Simulation summary

Q: What does r2SCAN meta-GGA give for the (010) facet of orthorhombic ruthenium diboride (outermost layer B, subsurface B)?
A: The work function Φ is 4.7 eV.